Computed values

We ran ωB97M-V/SMD//B3LYP-D4 on HF2⁻-induced splitting of MoO2(OH)-OMoO2OH (MoO3 model cluster) at its Mo–O bond under aqueous conditions (3 further explicit waters, etchant at 1 mol/L, a path on which the metal first binds the new group) (remark: this method missed its lab check; a lower path may exist; the metal has fewer neighbors than in many solids, so may react far more easily than its film; the metal may hold too few waters; ωB97M-V's barriers on metals are below measured ones; forms with a further bridge, which can be much lower, were left out) and found that its Gibbs energy barrier at 25 °C (largest rise from the reactants or any minimum reached first) is 26.0 kJ/mol and its log10 of the Eyring rate per bond in s⁻¹ (25 °C, 1 mol/L of etchant) is 8.2.

When one impact of a neutral 5 eV O atom on adsorbate-free TiN(100) (incident along the normal, aimed at a point 0.1 Å from the highest Ti atom, on a line that passes 0.10 Å from Ti 0.2 Å below the top and 0.10 Å from N 2.2 Å below the top, slab at 0 K, at the moment of the greatest force on the projectile) is calculated with r2SCAN molecular dynamics (remark: one trajectory, not a mean), the force on the projectile is 57.7 eV/Å, the distance from the projectile to the nearest Ti atom is 1.20 Å and the depth of the projectile (below the host's highest atom, negative above it) is -1.18 Å.

We ran r2SCAN+rVV10 on Pd_4/CoSi2(111) (bare, Si-Co-Si-terminated) (lowest form found, unreacted with the surface) (remark: this method missed its lab check) and found that its binding energy per atom against isolated adatoms (positive if bound) is -0.47 eV, its energy to detach one atom as an isolated adatom is 0.06 eV and its binding energy per atom against free atoms (positive if bound) is 4.96 eV.

We ran r2SCAN+rVV10 on a capacitor at V = 0 (film: wurtzite Ga0.67Sc0.33N (0001), both electrodes: HfN (111) with N termination) (8 cation planes thick, ordered alloy with zigzag chains of the rarer cation, rock-salt HfN strained to fit the film, abrupt single-domain model) (remark: this method missed its lab check; an electrode reconstructed; includes any change in the interface's bonding) and found that its change in the electron barrier on polarization switching (pointing away from the electrode minus toward it) is 1.58 eV and its effective screening length is 0.068 Å.

When the reaction Ru(C2H5)Cp(CO)2* → Ru(C2H4)Cp(CO)2* + H* on Ru(10-15) precovered with 1.8 (Cp) per nm² (1.69 nm² cell) is calculated with rev-vdW-DF2 (remark: this method missed its lab check on clean surfaces' barriers; the barrier may be far too high, as the path may not begin at the reactant's lowest pose), the activation barrier from the adsorbed reactant is 1.14 eV and the energy of the transition state relative to the gas-phase reactant is -2.00 eV.

When a single Ti adatom at an A step (with a square microfacet) of Os(0001) is calculated with r2SCAN+rVV10 (remark: this method missed its lab check on metal adatoms), the adsorption energy at the step's foot, from the free atom (negative if bound) is -7.061 eV.

When a slab model of the monoclinic Hf0.5Zr0.5O2 (001) surface (P21/c, free-standing, 6 cation layers) (Hf and Zr in alternate planes, 2×1 cell, bare, doped with 1 Zn for Hf and 1 O vacancy per 53 Å² cell, dopants in the outermost cation layer at the face with the lower vacuum level before doping) is calculated with r2SCAN+rVV10 (remark: not checked against measurements), the mean effective coordination number of Zn is 3.3, the mean bond length of Zn is 1.943 Å, the mean Bader charge of Zn is 1.29 e, the shortest distance from Zn to O vacancy is 3.04 Å and the mean change in the bond vectors far from the dopants is 0.01 Å.

We ran HISS on S substituting for Si, plus added H, near the interface of the HfO2/SiO2 stack on Si0.75Ge0.25(001) strained to Si (2.5 Å into the Si0.75Ge0.25 from interface 1, the upper (001) face of Si0.75Ge0.25 against SiO2) (remark: one site in one model; includes a wider rearrangement of the stack; not checked against measurements) and found that its passivation reaction energy (negative if exothermic) exchanging atoms with H2 molecules (Fermi level at mid-gap of Si0.75Ge0.25) is -0.62 eV.

We ran HSE on a complex of S replacing O and C replacing Si in alpha-quartz silicon dioxide (P3_221, trigonal) (charge +1, spin 1/2, about C1 symmetry, nucleus: O with 2 Si at 1.61 Å, 3.17 Å from the atom with the most spin) and found that its net p spin on the atom (in its PAW sphere) is 0.010 electrons.

When a short-circuited W(110)/Hf0.5Zr0.5O2(001)/W(110) capacitor with a polar Pca2_1 film (8 cation planes thick, ordered alloy, at +1% biaxial strain, bcc W strained to fit the film, abrupt single-domain model, polarization counted from cubic fluorite) is calculated with TASK on r2SCAN+rVV10 geometries (remark: the same calculation in r2SCAN+rVV10 missed its lab check; includes any change in the interface's bonding), the change in the electron barrier on polarization switching (pointing away from the electrode minus toward it) is -0.57 eV.

When a Si vacancy with added 4 H near the interface of Si2N2O on Si(001) (3.5 Å into the Si from interface 1) is calculated with r²SCAN (remark: one site in one model; a nearby site is lower; a lower state of another sort isn't counted; a broken-symmetry spin state; not checked against measurements), the binding energy (positive if bound) relative to 4 free H atoms (Fermi level at the CBM of Si) is 12.73 eV.

When a complex of a missing N atom and B replacing Ga in wurtzite gallium(III) nitride (net spin 0 μB at charge +3 and 1 μB at charge +2) is calculated with DD-r2SCAN (remark: one charge is never the lowest (negative U); from an extrapolated curve; such barriers missed their lab check, and real ones can be far lower), the classical capture barrier from the configuration-coordinate curves (electron capture at charge +3) is 0.67 eV.

When a Ga atom (bonded to 5 O; 3.62 Å from the defect) at interstitial H (charge +1; as a hydroxyl; nearest metals Ga at 2.5 Å, Ga at 2.5 Å, Ga at 2.6 Å, Ga at 2.8 Å and Ga at 2.8 Å) in Ga2O3 in the amorphous state is calculated with r²SCAN (remark: such values missed their lab check; a learned potential made the glass), the quadrupole coupling C_Q of ⁷¹Ga is 27.6 MHz and the field-gradient asymmetry η is 0.86.

When a Zn atom (bonded to 5 O; 3.35 Å from the defect) at an O vacancy with one H 2.2 Å away (charge -1; as H on metal; the missing O was bonded to 2 In and 1 Ga; the metals nearest to the vacant site are In at 1.4 Å, In at 1.9 Å, Ga at 2.9 Å, Zn at 3.0 Å and Ga at 3.1 Å) in amorphous InGaZnO4 with a low mass density of 5.53 g cm⁻³ is calculated with r²SCAN (remark: such values missed their lab check; a learned potential made the glass; it may ionize in a larger cell; metals trap two of the electrons, and in HSE06 such forms are almost never as stable as charge +1), the quadrupole coupling C_Q of ⁶⁷Zn is -14.9 MHz and the field-gradient asymmetry η is 0.36.

We ran HSE06 on r2SCAN geometries on an extra Ag atom in amorphous silicon oxycarbide with 9% C and no H (Fermi level at mid-gap) (remark: not checked against measurements; the glass is a bond-switching model) and found that its most stable charge state is 1 e.

We ran r²SCAN on a complex of Ti replacing Zr and C replacing O in monoclinic zirconium oxide (P2_1/c, monoclinic) (in its lowest form at each charge) (remark: not checked against measurements) and found that its relaxation volume (charge +2, Fermi level at the valence band top) is -3.6 Å³, its relaxation volume (charge +2, Fermi level at the conduction band bottom) is -3.4 Å³, its slope of the formation energy with tensile biaxial strain in the (001) plane (charge +2, Fermi level at the valence band top) is 72 meV/% and its slope of the formation energy with tensile strain under uniaxial stress along [100] (charge +2, Fermi level at the valence band top) is 12 meV/%.

We ran ωB97X-D3(BJ) on the gas-phase abstraction NbH3Cp2 + O → NbH2Cp2 + OH and found that its Nb-H distance (reacting bond in the first reactant) is 1.74 Å, its Nb-H Mayer bond order (reacting bond in the first reactant) is 0.85 and its Hirshfeld charge on the Nb in the first reactant is 0.41 e.

When gaseous CoCp(PF3) (name: (cyclopentadienyl)(trifluorophosphine)cobalt) is calculated with ωB97M-V//ωB97X-D3(BJ) (remark: spin-contaminated), the change in the anion's energy on relaxing from the neutral's geometry is -0.60 eV.

We ran HSE06 on r2SCAN+rVV10 geometries on Al0.67Sc0.33N:Si,C (layered hexagonal, planarity enforced, Si = 2.08% of cations, C = 2.08% of anions) (stress-free, one quasi-random Al31Sc16SiCN47 cell) (remark: not checked against measurements) and found that its energy relative to the wurtzite phase is 89.6 meV per formula unit.

We ran r2SCAN+rVV10 on the band of the umbrella of CH3 bonded to C (mixed with the wag of CH2 bonded to C and N; 3 modes per cell) at the reacting site after the step N-H* + Hf(NEtMe)4 → N-Hf(NEtMe)3* + HNEtMe on Si(100)-(2×1) surface made up of H–Si–Si–NH2 dimers with all NH2 groups on one side of the row (1.2 nm² cell) (remark: the product may have lower forms) and found that its share of the named motion in the band is 69 %.

When AlAs (F-43m) with Se replacing 3.12% of the As atoms (6.8×10²⁰ cm⁻³) (periodic array of neutral dopants, at the undoped r2SCAN lattice, no spin-orbit coupling) is calculated with LAK on r2SCAN geometries (remark: not checked against measurements), the number of free electrons per dopant is 1.

We ran DD-PBE0 on HSE06 geometries on a complex of Si replacing Hf and La replacing Hf in hafnium zirconate (Pc, monoclinic) (polar orthorhombic phase, Hf and Zr in alternate (001) planes, charge 0, spin 1/2, about C1 symmetry, nucleus: O with 1 Si at 1.69 Å, 1 Zr at 2.26 Å and 1 La at 2.61 Å, 2.09 Å from the atom with the most spin) (remark: a lower, rearranged state exists) and found that its isotropic ¹⁷O hyperfine coupling a is -80.3 MHz, its axial ¹⁷O hyperfine coupling b (A∥ = a + 2b) is -51.6 MHz, its quadrupole coupling eQVzz/h of ¹⁷O is 6.21 MHz and its net spin on the atom (in its Voronoi cell) is 0.309 electrons.

We ran RPBE on rescaled r2SCAN geometries on a free-standing [110] nanowire (d = 0.97 nm) of Al3Hf (I4/mmm, tetragonal) (D022 structure, 24 atoms per repeat, as Al18Hf6, 300 K, current along the wire) (remark: not checked against measurements) and found that its ballistic conductance is 4.96 G₀, its ballistic conductance per cross-sectional area is 0.509 ×10¹⁵ S/m², its ratio to the bulk's ballistic conductance per area is 1.12 and its ratio to the bulk's conductivity (at the same constant relaxation time) is 0.473.

We ran optB88-vdW//rev-vdW-DF2 on dissociation of adsorbed H2 into 2 adsorbed H atoms on Mo(321) at an I precoverage of 6.3 nm⁻² (1.11 nm² cell) (remark: the same calculation in rev-vdW-DF2 missed its lab check on clean surfaces' barriers; getting through the layer probably has a higher barrier; the saddle is mainly another motion than the bond's breaking; it binds differently on the clean surface) and found that its energy of the transition state less that on the clean surface, both relative to the gas is 0.43 eV.

When OH⁻-induced splitting of In(OH)F(H2O)-NHIn(OH)2(H2O) (InN model cluster) at its In–N bond under aqueous conditions (3 further explicit waters, etchant at 1 mol/L, hydrolysis) is calculated with r2SCAN-D4/SMD//B3LYP-D4 (remark: this method missed its lab check; includes the metal's uptake of water; the metal may hold too few waters; forms with a further bridge, which can be much lower, were left out), the Gibbs energy of the reactant complex relative to the separated reactants (25 °C) is -69.0 kJ/mol and the Gibbs energy of the product complex relative to the separated reactants (25 °C) is -85.8 kJ/mol.

We ran ωB97M-V//r2SCAN+rVV10 on SiH2Cl2 adsorbed on α-Al2O3(1-102) fluorinated to 8.2 terminal (μ1) F and 8.2 bridging F per nm² (coverage 0.82 per nm², intact) (remark: not checked against measurements; the surface is metastable, as it has a lower form) and found that its adsorption energy (negative if bound) is -0.34 eV.

We ran r2SCAN with half a core hole on an O atom (of a hydroxyl; neighbours In at 2.22 Å (which has 5 O), Ga at 2.22 Å (6 O), In at 2.43 Å (6 O); H at 0.971 Å; 0.97 Å from the defect) at interstitial H (charge +1; as a hydroxyl; nearest metals In at 2.6 Å, Ga at 2.6 Å, In at 2.7 Å, In at 2.8 Å and In at 3.5 Å) in amorphous In-Ga oxide (In:Ga = 2:1) (remark: such values missed their lab check; a learned potential made the glass) and found that its shift of the onset of the O K-edge absorption (relative to the same atom without the defect) is 1.98 eV and its shift of the centroid of the O K-edge absorption (relative to the same atom without the defect) is 1.07 eV.

When a Nb adatom on W(100) is calculated with r2SCAN+rVV10 (remark: this method missed its lab check on barriers; the slab's magnetism may be an artefact), the hopping diffusion barrier in the easiest direction is 1.547 eV, the hopping diffusion barrier in the second easiest direction is 2.199 eV and the barrier for exchange with a surface atom is 2.228 eV.

We ran rev-vdW-DF2 on cyclo[CCHCHCHCH] adsorbed on Ru/Si-terminated CsCl-type RuSi(110) precovered with 14.4 Si per nm² (0.97 nm² cell) and found that its shortest bond from adsorbate C to surface Si is 1.94 Å, its longest C-C bond length within the adsorbate is 1.49 Å and its C-H bond length within the adsorbate is 1.09 Å.

When Hf on Al's site next to Hf on Al's site in wurtzite AlN (P63mc) (charge 0, spin 1, about Cs symmetry, nucleus: N with 2 Al at 1.80 to 1.85 Å and 2 Hf at 2.06 Å, 2.06 Å from the atom with the most spin) is calculated with HSE (remark: the ground state is unsure), the principal ¹⁴N hyperfine value (smallest in size) is 0.50 MHz, the principal ¹⁴N hyperfine value (middle in size) is -1.69 MHz, the principal ¹⁴N hyperfine value (largest in size) is 2.80 MHz and the core-polarization part of the isotropic ¹⁴N hyperfine coupling is -1.48 MHz.

We ran r²SCAN on cubic SrTiO3 (Pm-3m) containing 1.0×10²¹ cm⁻³ substitutional Ce on Sr sites (6.25% site fraction) (periodic array of neutral dopants, at the undoped r2SCAN lattice, no spin-orbit coupling) (remark: not checked against measurements; forms that distort the whole host were lower) and found that its mean energy of the second-lowest majority-spin Ce f level in the conduction band (above the valence band edge) is 3.82 eV, its bottom of the second-lowest majority-spin Ce f level in the conduction band (above the valence band edge) is 3.70 eV, its top of the second-lowest majority-spin Ce f level in the conduction band (above the valence band edge) is 4.00 eV, its filling of the second-lowest majority-spin Ce f level in the conduction band is 0.0 % and its share on Ce of the second-lowest majority-spin Ce f level in the conduction band is 61 %.

We ran ωB97M-V/SMD//B3LYP-D4 on the first transition state in the aqueous cleavage of the Si-O bond of Si(OSiH3)2(O⁻)-OSiH3 (a cluster model of SiO2 in an alkali) by F⁻ (3 further explicit waters, etchant at 1 mol/L, associative path; at this point: Si-F forms) (remark: continuum solvation is poor at so high a charge) and found that its Si-O Wiberg bond order (bond to the leaving group) is 0.55, its intrinsic atomic orbital charge on the central Si is 1.83 e, its intrinsic atomic orbital charge on the leaving O is -1.03 e and its Si-F Wiberg bond order (forming bond) is 0.25.